Calculations on the neutral Mg_Pt defect in Mg1 Pt2 Sn1 Sr1 (space group I-4m2) (25-atom host supercell) with r2SCAN yield a mean outward displacement of first-shell atoms from the defect site of 0.069 Å and a largest displacement of a host atom of 0.162 Å.
With r2SCAN, we obtain for the neutral Vac_Ba defect (site 2 of 2) in Ba3 Cr2 O9 Zr1 (space group P-3m1) (30-atom host supercell) a mean outward displacement of first-shell atoms from the defect site of 0.019 Å and a largest displacement of a host atom of 0.300 Å.
Calculations on the neutral Va_Ga defect in Ga2 Nb1 V2 (space group C2/m) (30-atom host supercell) with r2SCAN yield a mean outward displacement of first-shell atoms from the defect site of -0.016 Å and a largest displacement of a host atom of 0.145 Å.
Calculations on the neutral Sn_Ca defect in Ca1 In1 La1 Sn1 (space group F-43m) (32-atom host supercell) with r2SCAN yield a mean outward displacement of first-shell atoms from the defect site of 0.131 Å and a largest displacement of a host atom of 0.367 Å.
With r2SCAN, we obtain for the neutral Vac_Hf defect (site 2 of 4) in C2 Hf1 Si1 (space group P3m1) (48-atom host supercell) a mean outward displacement of first-shell atoms from the defect site of 0.102 Å and a largest displacement of a host atom of 0.147 Å.
With r2SCAN, we obtain for the neutral Vac_Al defect (site 1 of 3) in Al3 As5 Ga3 P1 (space group P1) (24-atom host supercell) a mean outward displacement of first-shell atoms from the defect site of -0.021 Å and a largest displacement of a host atom of 0.129 Å.
With r2SCAN, we obtain for a neutral Ti vacancy in Ti3Nb3Ge2Si (space group P31m) (27-atom cell) a mean outward displacement of first-shell atoms from the defect site of -0.065 Å and a largest displacement of a host atom of 0.424 Å.
Calculations on the neutral Vac_N defect in N1 Ni2 Si2 Sr1 (space group I4/mmm) (30-atom host supercell) with r2SCAN yield a mean outward displacement of first-shell atoms from the defect site of 0.071 Å and a largest displacement of a host atom of 0.071 Å.
Calculations on the neutral Vac_W defect (site 1 of 3) in C3 Mo2 W4 (space group Cm) (27-atom host supercell) with r2SCAN yield a mean outward displacement of first-shell atoms from the defect site of -0.051 Å and a largest displacement of a host atom of 0.124 Å.
Calculations on the neutral Vac_Cu defect (site 3 of 3) in Co1 Cu7 (space group I4/mmm) (32-atom host supercell) with PBEsol yield a mean outward displacement of first-shell atoms from the defect site of -0.028 Å and a largest displacement of a host atom of 0.039 Å.
With r2SCAN, we obtain for a neutral Rh-on-W antisite (site 3 of 3) in W3Rh5 (space group Amm2) (32-atom cell) a mean outward displacement of first-shell atoms from the defect site of -0.005 Å and a largest displacement of a host atom of 0.071 Å.
Calculations on a neutral Mo-on-Mn antisite in Mo2CrMn3 (space group R-3m) (24-atom cell) with r2SCAN yield a mean outward displacement of first-shell atoms from the defect site of 0.065 Å and a largest displacement of a host atom of 0.077 Å.
With r2SCAN, we obtain for the neutral Vac_Al defect (site 1 of 7) in Al7 Co3 Ni4 (space group Pm) (28-atom host supercell) a mean outward displacement of first-shell atoms from the defect site of -0.026 Å and a largest displacement of a host atom of 0.059 Å.
Calculations on a neutral Ge vacancy (site 1 of 2) in Ni2Ge (space group P-62m) (27-atom cell) with r2SCAN yield a mean outward displacement of first-shell atoms from the defect site of -0.128 Å and a largest displacement of a host atom of 0.223 Å.
Calculations on the neutral Ag_Sn defect (6-fold site) in Ag1 Cl6 Sn2 Tl1 (space group P1) (30-atom host supercell) with PBEsol yield a mean outward displacement of first-shell atoms from the defect site of -0.186 Å and a largest displacement of a host atom of 1.211 Å.
With r2SCAN, we obtain for the neutral Vac_Al defect (site 1 of 4) in Al4 P1 Sb3 (space group R3m) (32-atom host supercell) a mean outward displacement of first-shell atoms from the defect site of -0.204 Å and a largest displacement of a host atom of 0.243 Å.
Calculations on a neutral Hf-on-Ba antisite in Ba2LaHfO6 (space group C2/m) (30-atom cell) with r2SCAN yield a mean outward displacement of first-shell atoms from the defect site of -0.613 Å and a largest displacement of a host atom of 1.184 Å.
With r2SCAN, we obtain for the neutral Zn_Rh defect in Rh1 Zn7 (space group Fm-3m) (32-atom host supercell) a mean outward displacement of first-shell atoms from the defect site of 0.009 Å and a largest displacement of a host atom of 0.017 Å.
Calculations on a neutral Fe vacancy in FeCo2Pt (space group P4mm) (32-atom cell) with PBEsol yield a mean outward displacement of first-shell atoms from the defect site of -0.030 Å and a largest displacement of a host atom of 0.069 Å.
With r2SCAN, we obtain for the neutral Va_V defect (site 1 of 3) in O8 Ti1 V3 (space group Pm) (24-atom host supercell) a mean outward displacement of first-shell atoms from the defect site of 0.223 Å and a largest displacement of a host atom of 0.430 Å.
With r2SCAN, we obtain for the neutral Nb_Mo defect (site 3 of 3) in Mo5 Nb6 Pt1 (space group C2/m) (24-atom host supercell) a mean outward displacement of first-shell atoms from the defect site of 0.022 Å and a largest displacement of a host atom of 0.027 Å.
Calculations on the neutral Va_S defect (site 3 of 4) in Nb2 S8 V1 W1 (space group Pmm2) (24-atom host supercell) with rVV10 yield a mean outward displacement of first-shell atoms from the defect site of 0.115 Å and a largest displacement of a host atom of 0.457 Å.
Calculations on the neutral Nb_Mn defect in Mn1 Nb1 Ru2 (space group P4/mmm) (32-atom host supercell) with r2SCAN yield a mean outward displacement of first-shell atoms from the defect site of -0.009 Å and a largest displacement of a host atom of 0.082 Å.
With r2SCAN, we obtain for a neutral Ti-on-Cr antisite in TiTaCr4 (space group F-43m) (24-atom cell) a mean outward displacement of first-shell atoms from the defect site of 0.050 Å and a largest displacement of a host atom of 0.054 Å.